Calculated properties

- C dangling bond (backed by three C, a C on a Si site of the top layer) with added S near the interface of SiO2 on the polar faces of 4H-SiC (model 4), 1.1 Å from the SiO₂/4H-SiC(0001) Si-face interface (interface 1), on the 4H-SiC side: HISS (remark: one site in one model; the site was built around H, so may be tight; a lower structure may be missing; its depth differs with its charge; not checked against measurements) passivation reaction energy (negative if exothermic) exchanging atoms with orthorhombic S8 (Fermi level at mid-gap of 4H-SiC) 0.73 eV, passivation reaction energy (negative if exothermic) from H2S, releasing H2 (Fermi level at mid-gap of 4H-SiC) 1.22 eV
- bare InP(110), etch step HF(g) → F (on 1 In) + H (on 1 P) (HF splitting its H-F bond, starting over In and P), 1.47 nm² cell: transition-state theory on HSE06-D3(BJ)//r²SCAN+rVV10 (remark: not checked against measurements) log₁₀ of the barrier-crossing rate (s⁻¹ per free site) from the gas phase at 600 °C and 1 Torr 4.8, base-10 logarithm of the first-order rate constant in s⁻¹ for reaction of the adsorbed reactant at 25 °C 8.1, base-10 logarithm of the first-order rate constant in s⁻¹ for reaction of the adsorbed reactant at 250 °C 9.9, base-10 logarithm of the first-order rate constant in s⁻¹ for reaction of the adsorbed reactant at 600 °C 10.8